Simulation summary

Within r²SCAN, In₄Pd₂Tm₅ (#55) is found to have a Tm 5d electron count per atom (filled states) of 2.0, a band center ε_5d − E_F of occupied Tm states of -2.34 eV, a Pd 4d electron count per atom (filled states) of 9.2, a band center ε_4d − E_F of occupied Pd states of -3.80 eV, an In 5s electron count per atom (filled states) of 1.1 and a band center ε_5s − E_F of occupied In states of -5.92 eV.
Within r²SCAN, Li4SnSiO6 (C2) is found to have a Sn 5s electron count per atom (filled states) of 0.6, a normalized first moment of the occupied Sn 5s projected density of states about the VBM of -6.22 eV, a Sn 5p electron count per atom (filled states) of 0.9, a normalized first moment of the occupied Sn 5p projected density of states about the VBM of -3.77 eV, a Si 3p electron count per atom (filled states) of 0.9 and a normalized first moment of the occupied Si 3p projected density of states about the VBM of -4.22 eV.
Within r²SCAN, Fe₃Ge (#223) is found to have a Fe 3d electron count per atom (filled states) of 6.8, a band center ε_3d − E_F of occupied Fe states of -2.79 eV, a Ge 4s electron count per atom (filled states) of 1.5, a band center ε_4s − E_F of occupied Ge states of -9.84 eV, a Ge 4p electron count per atom (filled states) of 3.4 and a band center ε_4p − E_F of occupied Ge states of -4.40 eV.
Within r²SCAN, RhHf₂ (#227) is found to have a Hf 5d electron count per atom (filled states) of 2.9, a band center ε_5d − E_F of occupied Hf states of -2.32 eV, a Rh 4d electron count per atom (filled states) of 8.2 and a band center ε_4d − E_F of occupied Rh states of -3.20 eV.
Within r²SCAN, SrPdSe₂O₆ (#15) is found to have a Pd 4d electron count per atom (filled states) of 8.6, a normalized first moment of the occupied Pd 4d projected density of states about the VBM of -1.90 eV, a Se 4p electron count per atom (filled states) of 2.1, a normalized first moment of the occupied Se 4p projected density of states about the VBM of -5.75 eV, an O 2p electron count per atom (filled states) of 4.9 and a normalized first moment of the occupied O 2p projected density of states about the VBM of -3.72 eV.
NiMgCa₆ (#166) was studied in r²SCAN, where its Ni 3d electron count per atom (filled states) equals 9.3 and its band center ε_3d − E_F of occupied Ni states equals -1.93 eV.
Tl₂₇Rb₁₄Cs (#189) was studied in r²SCAN, where its Tl 6p electron count per atom (filled states) equals 1.9 and its band center ε_6p − E_F of occupied Tl states equals -2.36 eV.
Within r²SCAN, IrCoHfMg (#216) is found to have a Hf 5d electron count per atom (filled states) of 3.3, a band center ε_5d − E_F of occupied Hf states of -2.65 eV, a Co 3d electron count per atom (filled states) of 7.9, a band center ε_3d − E_F of occupied Co states of -1.59 eV, an Ir 5d electron count per atom (filled states) of 8.2 and a band center ε_5d − E_F of occupied Ir states of -2.88 eV.
AlInS₃ (#11) was studied in r2SCAN+rVV10, where its In 5s electron count per atom (filled states) equals 0.9, its normalized first moment of the occupied In 5s projected density of states about the VBM equals -5.99 eV, its In 5p electron count per atom (filled states) equals 1.5, its Al 3p electron count per atom (filled states) equals 1.7, its S 3p electron count per atom (filled states) equals 4.7 and its normalized first moment of the occupied S 3p projected density of states about the VBM equals -2.25 eV.
TcLaBaN₄ (#11) was studied in r²SCAN, where its Ba 5p electron count per atom (filled states) equals 6.0, its normalized first moment of the occupied Ba 5p projected density of states about the VBM equals -11.64 eV, its La 5d electron count per atom (filled states) equals 1.4, its normalized first moment of the occupied La 5d projected density of states about the VBM equals -2.12 eV, its La 4f electron count per atom (filled states) equals 0.2 and its normalized first moment of the occupied La 4f projected density of states about the VBM equals -1.08 eV.
Within r²SCAN, IrNbGe (#62) is found to have a Ge 4p electron count per atom (filled states) of 2.9 and a band center ε_4p − E_F of occupied Ge states of -4.63 eV.
Bi₅Sr₈Te (#82) was studied in r2SCAN+rVV10, where its Te 5p electron count per atom (filled states) equals 5.3 and its band center ε_5p − E_F of occupied Te states equals -2.58 eV.